| formula | space group | case | theory | remark | result |
|---|---|---|---|---|---|
| Hf2NbS3Te3 | P3m1, No. 156 | -3% (0001) biaxial strain, out-of-plane dimension fixed | r²SCAN+D3(BJ) | doubtful | elastic strain energy 19.42 meV atom⁻¹ |
| Ta5Se4 | I4/m | - | r²SCAN+D3(BJ) | - | formation energy per atom -0.58 eV atom⁻¹ |